Relaxed structures from a DFT study of Si on C's site near the interface of SiO2 on the polar faces of 4H-SiC (model 3)

They can include metastable forms and reference structures, such as a clean host or a free molecule. Learned potentials proposed many of the starting structures, and made any amorphous part.

A periodic cell (C90H8O62Si120), relaxed in HSE06:
280
Lattice="11.0972 0 0 -0.4268 11.089 0 -0.2774 0.1456 26.3739" pbc="T T T"
C 8.024 0.858 0.504
C 5.494 9.634 0.452
Si 7.33 10.106 0.454
C 4.098 4.511 0.601
C 3.225 7.505 0.572
C 5.01 1.533 0.666
C 1.924 2.175 0.741
C 10.112 3.043 0.736
C 7.119 3.78 0.662
C 11.084 0.038 0.756
C 1.12 5.238 0.759
C 6.314 6.72 0.792
C 0.245 8.195 0.831
C 2.381 10.407 0.801
C 9.241 6.039 0.861
Si 9.748 1.277 1.245
Si 3.693 2.749 1.22
Si 5.005 7.955 1.237
Si 4.188 10.87 1.197
Si 6.73 2.024 1.255
Si 0.713 3.505 1.345
Si 8.824 4.266 1.339
Si 5.835 4.983 1.313
Si 2.84 5.749 1.267
Si -0.139 6.467 1.409
Si 1.984 8.666 1.384
Si 7.966 7.226 1.548
C 8.29 9.086 1.52
Si 10.146 9.461 1.509
Si 1.602 0.532 1.615
Si 7.378 9.923 2.987
C 3.725 2.735 3.15
C 4.141 10.852 3.133
C 9.785 1.275 3.193
C 6.737 2.03 3.154
C 0.767 3.487 3.235
C 8.872 4.168 3.231
C 5.858 4.946 3.205
C 2.874 5.693 3.178
C 4.986 7.864 3.173
C -0.091 6.43 3.287
C 2.082 8.627 3.265
C 1.622 0.516 3.409
C 8.036 7.031 3.385
C 10.311 9.374 3.373
Si 6.248 0.324 3.736
Si 8.465 2.451 3.835
Si 5.438 3.229 3.803
Si 2.468 3.974 3.827
Si 4.563 6.162 3.824
Si 3.777 9.122 3.846
Si 3.347 1.019 3.857
Si 0.345 1.792 3.904
Si 10.576 4.701 3.878
Si 7.591 5.346 3.905
Si 1.623 6.912 3.885
Si 9.744 7.652 3.951
Si 6.673 8.135 3.992
Si 0.858 9.845 3.983
Si 9.143 10.674 4.005
C 6.345 0.231 5.669
C 8.468 2.456 5.739
C 5.465 3.204 5.708
C 2.485 3.961 5.734
C 4.604 6.169 5.732
C 3.362 1.001 5.752
C 0.352 1.753 5.79
C 10.591 4.699 5.772
C 7.595 5.393 5.789
C 1.633 6.914 5.778
C 9.743 7.655 5.828
C 6.729 8.336 5.839
C 3.775 9.124 5.751
C 0.813 9.864 5.851
C 8.942 10.617 5.853
Si 6.753 1.966 6.327
Si 1.648 0.518 6.413
Si 9.755 1.257 6.424
Si 3.766 2.729 6.362
Si 0.784 3.478 6.396
Si 8.89 4.182 6.384
Si 5.879 4.927 6.366
Si 2.907 5.679 6.385
Si -0.069 6.422 6.415
Si 8.035 7.125 6.419
Si 5.02 7.877 6.414
Si 2.08 8.627 6.428
Si 7.195 10.092 6.354
Si 4.209 10.846 6.357
Si 10.199 9.37 6.463
C 6.745 1.971 8.218
C 3.758 2.731 8.247
C 5.878 4.94 8.249
C 4.195 10.852 8.248
C 1.635 0.52 8.306
C 9.748 1.25 8.288
C 0.788 3.475 8.285
C 8.901 4.201 8.261
C 2.905 5.683 8.276
C -0.062 6.433 8.302
C 8.041 7.152 8.289
C 5.022 7.886 8.29
C 2.066 8.632 8.315
C 10.181 9.377 8.339
C 7.183 10.1 8.253
Si 7.178 3.708 8.837
Si 8.034 0.741 8.864
Si 5.029 1.496 8.864
Si 2.068 2.246 8.927
Si 10.176 2.967 8.899
Si 4.172 4.446 8.896
Si 1.207 5.199 8.928
Si 9.328 5.934 8.905
Si 6.329 6.667 8.886
Si 3.326 7.395 8.946
Si 8.469 8.875 8.933
Si 5.471 9.618 8.886
Si 2.488 10.365 8.917
Si -0.504 11.111 8.949
Si 0.36 8.154 8.97
C 8.024 0.735 10.735
C 5.015 1.502 10.749
C 7.182 3.719 10.7
C 2.067 2.258 10.833
C 10.173 2.961 10.771
C 4.163 4.455 10.787
C 1.198 5.209 10.824
C 9.341 5.948 10.784
C 6.337 6.679 10.758
C 3.317 7.398 10.848
C 8.475 8.871 10.844
C 5.464 9.618 10.77
C 2.479 10.375 10.812
C 0.36 8.176 10.883
C -0.518 11.122 10.853
Si 6.742 1.987 11.279
Si 8.901 4.212 11.319
Si 5.892 4.95 11.31
Si 1.629 0.53 11.443
Si 9.687 1.261 11.434
Si 0.761 3.486 11.422
Si 8.043 7.125 11.447
Si 5.044 7.888 11.395
Si 7.175 10.107 11.39
Si 4.194 10.862 11.39
Si 3.782 2.746 11.472
Si 2.891 5.669 11.487
Si -0.065 6.445 11.476
Si 2.072 8.668 11.502
Si 10.17 9.406 11.524
C 6.733 1.974 13.086
C 8.924 4.23 13.139
C 5.87 4.965 13.125
C 1.624 0.57 13.324
C 0.727 3.499 13.299
C 5.047 7.862 13.266
C 7.159 10.087 13.263
C 4.21 10.864 13.272
C 9.627 1.279 13.356
C 3.813 2.761 13.449
C 2.88 5.656 13.441
C -0.045 6.465 13.39
C 8.044 7.081 13.371
C 2.102 8.705 13.432
C 10.172 9.438 13.482
Si 6.344 0.312 13.769
Si 0.255 1.778 13.843
Si 6.759 8.331 13.845
Si 3.378 1.004 13.915
Si 8.296 2.631 13.857
Si 5.666 3.277 13.884
Si 10.529 4.74 13.898
Si 7.551 5.239 13.881
Si 4.648 6.123 13.861
Si 2.407 3.895 14.043
Si 1.664 6.98 14.036
Si 9.731 7.661 14.019
Si 3.877 9.145 13.962
Si 8.796 10.641 13.999
Si 0.824 9.976 14.068
C 7.175 3.704 15.1
O 6.471 0.544 15.381
O 3.434 0.83 15.537
O 0.1 1.865 15.453
O 10.219 4.821 15.528
O 4.858 5.944 15.473
H 9.713 7.634 15.501
O 6.728 8.242 15.47
O 4.254 9.138 15.59
O 8.478 10.667 15.632
O 2.066 3.627 15.674
O 1.761 7.196 15.669
O 1.022 10.239 15.711
H 7.173 3.698 16.184
Si 7.134 11.1 16.447
Si 1.022 2.648 16.516
Si 5.575 8.746 16.487
Si 2.401 0.167 16.585
Si 10.522 4.88 17.115
Si 4.702 6.069 17.064
Si 1.85 6.777 17.227
O 1.711 1.446 17.327
O 6.327 9.948 17.272
O 7.933 1.208 17.447
O 0.022 3.43 17.515
O 0.591 5.876 17.511
O 3.171 5.914 17.491
O 5.225 7.542 17.502
O 5.484 4.877 17.788
O 2.717 10.543 17.811
O 9.335 5.478 18.046
O 1.795 7.886 18.398
Si 7.598 1.704 18.925
O 6.98 3.19 18.961
Si 5.687 4.124 19.194
Si 9.591 6.317 19.439
O 10.474 7.692 19.388
Si 2.553 10.558 19.419
O 6.543 0.697 19.642
O 4.415 3.221 19.624
Si 0.876 8.253 19.692
O 8.986 1.738 19.753
O 1.125 9.861 19.819
O 8.124 6.746 19.937
O 3.793 9.635 19.912
O 3.04 0.964 20.057
O 5.974 5.235 20.329
O 10.349 5.287 20.442
O 5.833 7.888 20.518
Si 3.81 2.214 20.751
Si 6.75 6.583 20.759
Si 4.735 8.958 21.033
O 1.317 7.644 21.136
Si 6.269 0.639 21.246
Si 9.038 1.808 21.359
O 5.024 1.59 21.624
O 5.542 10.207 21.705
O 2.879 3.063 21.759
O 10.171 0.81 21.932
O 7.599 1.273 21.919
O 9.332 3.306 21.856
Si 10.302 4.595 21.898
O 3.756 8.157 22.03
O 2.755 5.715 22.059
O 7.137 6.416 22.323
Si 2.418 7.289 22.268
O 0.651 4.186 22.464
Si 2.259 4.281 22.62
O 9.649 5.663 22.914
O 8.672 9.768 23.032
Si 9.465 11.159 23.333
Si 8.227 6.147 23.472
O 1.93 7.567 23.826
O 6.191 8.767 24.074
Si 7.801 8.961 24.14
O -0.225 11.03 24.116
O 2.688 4.233 24.198
O 8.97 1 24.268
O 8.491 7.522 24.281
O 7.112 2.589 24.532
O 6.225 0.182 24.566
O 5.261 4.241 24.602
O 7.721 5.105 24.573
O 3.744 9.192 24.578
O 4.025 6.471 24.763
Si 5.199 9.772 24.935
Si 7.535 1.129 25.005
Si 3.067 7.767 25.02
Si 3.884 4.883 25.106
Si 6.739 3.99 25.183
O 7.918 9.883 25.446
Si 0.753 0.373 25.565
O 1.319 1.937 25.723
O 1.663 10.515 25.782
H 4.742 1.682 25.942
H 9.874 3.214 26.013
H 0.777 5.382 26.036
H 8.957 6.247 26.147
H 6.17 6.87 26.078
H -0.047 8.341 26.108

A periodic cell (C90H8O62Si120), relaxed in HSE06:
280
Lattice="11.0972 0 0 -0.4268 11.089 0 -0.2774 0.1456 26.3739" pbc="T T T"
C 8.046 0.869 0.56
C 4.11 4.51 0.621
C 3.288 7.5 0.565
C 5.462 9.667 0.575
C 0.044 0.076 0.744
C 5.023 1.547 0.714
C 10.142 3.039 0.727
C 7.124 3.778 0.673
C 8.566 8.973 0.696
C 1.962 2.201 0.765
C 1.156 5.241 0.751
C 9.304 5.983 0.784
C 6.321 6.732 0.761
C 0.352 8.184 0.812
C 2.409 10.428 0.836
Si 7.202 10.201 1.03
Si 9.78 1.29 1.257
Si 6.733 2.046 1.305
Si 3.712 2.771 1.262
Si 0.734 3.521 1.348
Si 8.849 4.255 1.316
Si 5.843 5.005 1.306
Si 2.865 5.76 1.269
Si 8.04 7.219 1.346
Si 5.019 7.963 1.277
Si 4.181 10.905 1.277
Si -0.101 6.472 1.38
Si 2.047 8.67 1.377
Si 10.245 9.466 1.406
Si 1.623 0.562 1.631
C 9.777 1.333 3.195
C 6.711 2.101 3.2
C 3.718 2.781 3.184
C 0.763 3.529 3.238
C 8.867 4.22 3.214
C 5.853 5.011 3.198
C 2.871 5.733 3.18
C 8.05 7.145 3.237
C 4.97 7.909 3.188
Si 7.189 10.158 3.186
C 4.099 10.917 3.2
C -0.092 6.468 3.263
C 2.078 8.666 3.266
C 10.261 9.414 3.288
C 1.596 0.561 3.421
Si 8.446 2.508 3.846
Si 5.428 3.306 3.824
Si 2.458 4.021 3.838
Si 7.596 5.439 3.84
Si 4.553 6.212 3.83
Si 6.14 0.464 3.917
Si 3.308 1.07 3.894
Si 0.329 1.841 3.911
Si 10.569 4.746 3.866
Si 1.616 6.953 3.877
Si 9.737 7.701 3.894
Si 6.673 8.201 3.926
Si 3.762 9.178 3.874
Si 0.822 9.881 3.951
Si 9.121 10.723 3.959
C 8.442 2.51 5.748
C 5.444 3.269 5.726
C 2.465 4.012 5.742
C 7.586 5.469 5.741
C 4.585 6.222 5.733
C 6.28 0.326 5.792
C 3.328 1.055 5.781
C 0.328 1.803 5.794
C 10.576 4.747 5.762
C 1.617 6.959 5.771
C 9.725 7.705 5.786
C 6.719 8.39 5.799
C 3.755 9.181 5.771
C 0.78 9.906 5.827
C 8.921 10.664 5.826
Si 1.614 0.562 6.415
Si 9.73 1.303 6.417
Si 6.725 2.043 6.377
Si 3.744 2.784 6.376
Si 0.764 3.526 6.396
Si 8.871 4.243 6.367
Si 5.869 4.993 6.357
Si 2.89 5.728 6.386
Si -0.089 6.471 6.398
Si 8.021 7.187 6.397
Si 5.01 7.931 6.403
Si 2.055 8.674 6.422
Si 10.171 9.416 6.445
Si 7.166 10.152 6.354
Si 4.163 10.904 6.412
C 8.879 4.252 8.249
C 5.868 4.991 8.243
C 1.608 0.559 8.308
C 9.725 1.292 8.283
C 6.726 2.03 8.252
C 3.738 2.778 8.258
C 0.767 3.519 8.284
C 2.888 5.729 8.275
C -0.082 6.478 8.289
C 8.025 7.199 8.272
C 5.008 7.934 8.283
C 2.042 8.677 8.311
C 10.159 9.419 8.326
C 7.163 10.143 8.253
C 4.16 10.896 8.285
Si 7.163 3.761 8.847
Si 10.995 0.062 8.946
Si 8.013 0.785 8.868
Si 5.006 1.543 8.882
Si 2.045 2.288 8.928
Si 10.153 3.011 8.891
Si 4.157 4.494 8.895
Si 1.187 5.243 8.922
Si 9.31 5.98 8.895
Si 6.314 6.715 8.879
Si 3.308 7.441 8.939
Si 8.45 8.918 8.927
Si 5.45 9.661 8.89
Si 2.457 10.404 8.931
Si 0.338 8.195 8.963
C 8.005 0.77 10.738
C 7.167 3.76 10.707
C 4.995 1.538 10.762
C 2.048 2.292 10.834
C 10.153 2.997 10.765
C 4.147 4.493 10.786
C 1.179 5.245 10.819
C 9.325 5.985 10.776
C 6.321 6.717 10.752
C 3.299 7.435 10.843
C 8.459 8.906 10.838
C 5.445 9.652 10.772
C 2.453 10.408 10.82
C -0.112 0.069 10.851
C 0.341 8.211 10.878
Si 6.725 2.024 11.283
Si 8.885 4.25 11.318
Si 5.877 4.988 11.308
Si 1.607 0.564 11.446
Si 9.668 1.296 11.433
Si 0.742 3.52 11.419
Si 8.028 7.16 11.44
Si 5.026 7.921 11.393
Si 7.158 10.139 11.386
Si 4.171 10.892 11.392
Si 3.764 2.783 11.475
Si 2.873 5.705 11.482
Si -0.082 6.48 11.474
Si 2.052 8.7 11.504
Si 10.151 9.44 11.521
C 6.717 1.998 13.091
C 8.911 4.259 13.137
C 5.858 4.991 13.12
C 1.606 0.598 13.326
C 0.711 3.526 13.296
C 5.03 7.884 13.263
C 7.142 10.11 13.256
C 4.187 10.884 13.272
C 9.61 1.307 13.356
C 2.864 5.682 13.436
C -0.059 6.494 13.39
C 8.031 7.109 13.362
C 2.083 8.729 13.437
C 3.798 2.788 13.452
C 10.155 9.467 13.479
Si 6.321 0.33 13.757
Si 0.239 1.804 13.843
Si 6.743 8.353 13.836
Si 3.362 1.029 13.917
Si 8.282 2.659 13.856
Si 5.652 3.305 13.884
Si 10.516 4.768 13.894
Si 7.537 5.268 13.877
Si 4.632 6.142 13.856
Si 2.391 3.92 14.041
Si 1.652 7.002 14.041
Si 9.715 7.689 14.015
Si 3.859 9.162 13.966
Si 8.776 10.666 13.994
Si 0.807 10.002 14.07
C 7.163 3.733 15.097
O 6.421 0.527 15.371
O 3.421 0.847 15.538
O 0.089 1.882 15.454
O 10.215 4.841 15.525
O 4.844 5.932 15.464
H 9.695 7.661 15.497
O 6.714 8.245 15.459
O 4.234 9.126 15.596
O 8.447 10.679 15.625
O 2.051 3.645 15.673
O 1.771 7.2 15.678
O 1.008 10.258 15.714
H 7.166 3.725 16.181
Si 7.088 11.086 16.429
Si 1.013 2.661 16.516
Si 5.559 8.721 16.485
Si 2.391 0.181 16.59
Si 10.521 4.893 17.109
Si 4.71 6.024 17.059
Si 1.866 6.768 17.233
O 1.703 1.461 17.331
O 6.303 9.93 17.268
O 7.843 1.214 17.412
O 0.01 3.44 17.515
O 0.595 5.881 17.511
O 3.179 5.886 17.494
O 5.238 7.5 17.493
O 5.488 4.804 17.752
O 2.71 10.551 17.812
O 9.335 5.494 18.037
O 1.827 7.865 18.418
Si 7.565 1.627 18.921
O 7.031 3.148 19.019
Si 5.716 4.077 19.175
Si 9.62 6.307 19.439
O 10.503 7.68 19.405
Si 2.566 10.549 19.422
O 4.459 3.17 19.634
O 6.483 0.657 19.651
O 8.98 1.469 19.689
Si 0.905 8.237 19.711
O 1.143 9.847 19.828
O 3.81 9.627 19.909
O 8.16 6.729 19.956
O 3.057 0.946 20.076
O 5.974 5.235 20.262
O 10.395 5.259 20.41
O 5.862 7.888 20.446
Si 6.752 6.571 20.713
Si 3.848 2.181 20.773
Si 4.76 8.928 21.007
O 1.348 7.641 21.162
Si 6.273 0.58 21.267
Si 9.077 1.602 21.286
O 9.458 3.106 21.631
O 5.043 1.543 21.664
O 5.562 10.146 21.734
O 2.929 3.042 21.777
Si 10.326 4.437 21.794
O 10.173 0.629 21.943
O 7.632 1.177 21.914
O 3.815 8.089 21.998
O 2.756 5.683 22.07
O 7.065 6.371 22.286
Si 2.461 7.263 22.274
O 0.67 4.117 22.42
Si 2.266 4.245 22.622
O 9.503 5.305 22.85
O 8.856 9.626 23.192
Si 8.163 5.969 23.382
Si 9.554 11.066 23.398
O 2.041 7.578 23.843
O 8.712 7.269 24.117
O -0.094 11.107 24.103
O 2.647 4.21 24.212
O 9.011 0.783 24.397
Si 8.177 8.736 24.353
O 6.575 8.754 24.541
O 7.26 2.553 24.555
O 7.517 5.109 24.555
O 4.021 9.056 24.573
O 5.912 11.204 24.631
O 5.182 3.982 24.654
O 4.097 6.364 24.755
Si 3.205 7.711 25.02
Si 7.589 1.086 25.09
Si 3.875 4.792 25.121
Si 5.383 9.728 25.112
Si 6.697 3.901 25.199
Si 0.84 0.421 25.572
O 1.389 1.986 25.738
O 8.828 9.227 25.733
O 1.751 10.564 25.8
H 4.742 1.679 25.99
H 9.908 3.214 26.004
H 0.817 5.381 26.028
H 6.08 6.875 26.041
H 9.067 6.149 26.067
H 0.077 8.333 26.091

A periodic cell (C90H8O62Si120, charge -1, net moment 1 μB), relaxed in HSE06:
280
Lattice="11.0972 0 0 -0.4268 11.089 0 -0.2774 0.1456 26.3739" pbc="T T T"
C 8.047 0.854 0.541
C 4.104 4.484 0.632
C 3.306 7.49 0.557
C 5.443 9.666 0.586
C 0.046 0.106 0.657
C 5.013 1.534 0.728
C 10.134 3.033 0.741
C 7.121 3.766 0.682
C 0.387 8.108 0.722
Si 10.147 9.399 0.735
C 1.965 2.191 0.792
C 1.149 5.22 0.764
C 9.28 5.974 0.831
C 6.308 6.706 0.793
C 2.39 10.417 0.812
C 8.41 8.912 1.021
Si 7.165 10.204 1.048
Si 9.783 1.271 1.244
Si 6.729 2.027 1.304
Si 3.704 2.751 1.29
Si 8.842 4.242 1.341
Si 5.833 4.982 1.322
Si 2.86 5.746 1.266
Si 5.02 7.953 1.288
Si 4.16 10.892 1.279
Si 0.73 3.504 1.366
Si -0.113 6.456 1.395
Si 8.003 7.184 1.441
Si 2.03 8.655 1.357
Si 1.587 0.522 1.614
C 9.773 1.304 3.185
C 6.704 2.077 3.205
C 3.71 2.759 3.204
C 8.856 4.189 3.237
C 5.841 4.983 3.216
C 2.865 5.715 3.183
C 4.963 7.892 3.2
Si 7.187 10.147 3.209
C 4.086 10.898 3.205
C 0.753 3.509 3.253
C -0.102 6.446 3.274
C 8.029 7.087 3.311
C 2.072 8.647 3.251
C 10.255 9.368 3.265
C 1.578 0.534 3.409
Si 8.444 2.471 3.847
Si 5.418 3.279 3.834
Si 2.448 4.003 3.843
Si 4.545 6.194 3.835
Si 6.126 0.442 3.928
Si 3.285 1.042 3.891
Si 0.318 1.812 3.905
Si 10.559 4.729 3.875
Si 7.582 5.399 3.878
Si 1.604 6.94 3.87
Si 9.734 7.713 3.881
Si 6.669 8.181 3.939
Si 3.745 9.158 3.871
Si 0.773 9.841 3.916
Si 9.154 10.664 3.919
C 5.433 3.25 5.739
C 4.575 6.204 5.744
C 6.261 0.312 5.809
C 3.311 1.037 5.784
C 0.316 1.783 5.795
C 8.431 2.486 5.756
C 2.454 3.996 5.75
C 10.563 4.727 5.774
C 7.57 5.437 5.774
C 1.606 6.944 5.773
C 9.712 7.679 5.796
C 6.706 8.375 5.814
C 3.743 9.164 5.775
C 0.776 9.889 5.823
C 8.907 10.646 5.818
Si 1.6 0.537 6.408
Si 9.718 1.274 6.41
Si 6.714 2.025 6.383
Si 3.73 2.764 6.377
Si 0.751 3.506 6.396
Si 8.861 4.218 6.377
Si 5.855 4.972 6.369
Si 2.876 5.714 6.387
Si -0.104 6.457 6.396
Si 8.014 7.168 6.399
Si 4.998 7.916 6.406
Si 2.04 8.662 6.417
Si 10.16 9.397 6.427
Si 7.159 10.139 6.351
Si 4.147 10.888 6.413
C 1.595 0.544 8.311
C 9.714 1.276 8.286
C 6.715 2.017 8.263
C 3.725 2.763 8.264
C 0.756 3.504 8.291
C 8.869 4.234 8.262
C 5.853 4.976 8.258
C 2.875 5.715 8.283
C -0.093 6.463 8.296
C 8.012 7.184 8.282
C 4.995 7.92 8.291
C 2.029 8.662 8.315
C 10.147 9.405 8.326
C 7.152 10.13 8.26
C 4.146 10.881 8.292
Si 8.003 0.771 8.869
Si 4.994 1.529 8.883
Si 2.032 2.272 8.928
Si 10.143 2.994 8.894
Si 7.152 3.748 8.854
Si 4.143 4.48 8.899
Si 1.174 5.229 8.924
Si 9.299 5.966 8.898
Si 6.302 6.703 8.884
Si 3.295 7.428 8.941
Si 8.44 8.905 8.925
Si 5.439 9.648 8.891
Si 2.443 10.39 8.93
Si 10.555 11.135 8.943
Si 0.325 8.183 8.96
C 7.994 0.761 10.744
C 7.155 3.751 10.717
C 4.983 1.529 10.767
C 2.035 2.282 10.84
C 10.141 2.986 10.773
C 4.134 4.483 10.794
C 1.168 5.235 10.827
C 9.313 5.975 10.784
C 6.309 6.708 10.761
C 8.447 8.896 10.844
C 5.433 9.643 10.778
C 2.439 10.398 10.825
C 3.287 7.426 10.851
C 0.328 8.201 10.884
C 10.546 11.147 10.856
Si 6.713 2.015 11.284
Si 8.874 4.241 11.323
Si 5.864 4.979 11.313
Si 1.594 0.554 11.446
Si 9.657 1.286 11.434
Si 0.731 3.511 11.422
Si 8.015 7.151 11.444
Si 5.013 7.912 11.396
Si 7.146 10.13 11.388
Si 4.158 10.884 11.39
Si 3.75 2.773 11.475
Si 2.862 5.696 11.486
Si -0.094 6.471 11.476
Si 2.038 8.691 11.505
Si 10.139 9.431 11.523
C 6.705 1.994 13.094
C 8.9 4.253 13.146
C 5.844 4.985 13.128
C 1.592 0.592 13.33
C 0.699 3.521 13.303
C 5.018 7.879 13.271
C 7.129 10.106 13.262
C 4.174 10.88 13.272
C 9.598 1.302 13.361
C 2.854 5.677 13.447
C -0.071 6.489 13.398
C 8.017 7.103 13.371
C 2.07 8.724 13.441
C 3.785 2.782 13.455
C 10.141 9.461 13.487
Si 6.307 0.326 13.758
Si 0.226 1.799 13.847
Si 6.731 8.35 13.842
Si 3.348 1.024 13.915
Si 8.27 2.653 13.86
Si 5.638 3.298 13.887
Si 10.505 4.763 13.902
Si 7.524 5.261 13.883
Si 4.623 6.138 13.867
Si 2.38 3.915 14.045
Si 1.64 6.999 14.047
Si 9.703 7.684 14.021
Si 3.845 9.161 13.965
Si 8.762 10.664 14
Si 0.794 9.996 14.072
C 7.149 3.725 15.103
O 6.404 0.531 15.372
O 3.406 0.85 15.538
O 0.074 1.882 15.459
O 10.208 4.843 15.537
O 4.845 5.936 15.478
H 9.683 7.655 15.503
O 6.7 8.255 15.468
O 4.22 9.139 15.596
O 8.432 10.692 15.633
O 2.041 3.641 15.678
O 1.762 7.205 15.684
O 0.996 10.254 15.717
H 7.151 3.717 16.187
Si 7.073 11.105 16.434
Si 1.001 2.66 16.52
Si 5.543 8.743 16.487
Si 2.38 0.181 16.588
Si 10.518 4.899 17.12
Si 4.704 6.048 17.071
Si 1.862 6.776 17.24
O 1.688 1.457 17.332
O 6.289 9.948 17.274
O 7.819 1.239 17.413
O 0.005 3.444 17.522
O 0.594 5.886 17.52
O 3.172 5.889 17.496
O 5.21 7.531 17.499
O 5.497 4.862 17.799
O 2.71 10.556 17.806
O 9.342 5.505 18.057
O 1.835 7.874 18.426
Si 7.546 1.665 18.923
O 7.017 3.186 19.024
Si 5.722 4.131 19.221
O 10.519 7.704 19.406
Si 2.573 10.575 19.417
Si 9.635 6.331 19.453
O 6.464 0.694 19.65
O 8.963 1.534 19.683
O 4.456 3.231 19.67
Si 0.919 8.257 19.722
O 1.156 9.867 19.828
O 3.821 9.663 19.904
O 3.06 0.981 20.045
O 8.177 6.758 19.965
O 6.01 5.271 20.323
O 10.412 5.3 20.435
O 5.889 7.934 20.413
Si 6.779 6.63 20.744
Si 3.83 2.212 20.776
Si 4.78 8.957 20.992
O 1.364 7.669 21.174
Si 6.261 0.615 21.27
Si 9.057 1.671 21.284
O 9.402 3.184 21.637
O 5.017 1.562 21.668
O 5.566 10.177 21.73
O 2.88 3.051 21.767
Si 10.3 4.492 21.829
O 10.178 0.718 21.901
O 7.61 1.238 21.901
O 3.846 8.079 21.955
O 2.74 5.689 22.072
O 7.093 6.516 22.323
Si 2.489 7.277 22.276
O 0.639 4.148 22.457
Si 2.242 4.255 22.635
O 9.481 5.384 22.865
O 8.968 9.633 23.022
Si 9.607 11.092 23.342
Si 8.162 6.069 23.441
O 2.124 7.612 23.848
O 0.397 0.23 24.004
O 2.653 4.196 24.209
O 8.756 7.315 24.23
O 8.97 0.719 24.326
Si 8.483 8.873 24.389
O 4.241 8.936 24.539
O 6.27 0.196 24.634
O 7.354 2.595 24.56
O 7.46 5.166 24.551
O 5.186 3.912 24.673
O 6.89 9.001 24.712
O 4.133 6.304 24.755
Si 3.3 7.684 25.024
Si 7.592 1.093 25.065
Si 3.886 4.742 25.136
Si 5.497 9.756 25.137
Si 6.714 3.91 25.206
O 9.541 9.468 25.414
Si 0.871 0.509 25.514
O 1.447 2.052 25.74
O 1.753 10.602 25.766
H 4.724 1.669 26.005
H 9.901 3.224 26.019
H 0.8 5.358 26.042
H 0.28 8.065 26.027
H 9.011 6.163 26.115
H 6.118 6.859 26.076
